Computed values

| crystal | case | method | remark | E_sol (ref. free Y atom) [eV] |
|---|---|---|---|---|
| one excess Y atom in hydrogenated a-SiCN at 39 at.% H | q = 0, average of the lowest-energy sites of the cells | DD-PBE0 on r2SCAN geometries | not checked against measurements; the glass is a bond-switching model; the glass settled further in some cells | -3.81 |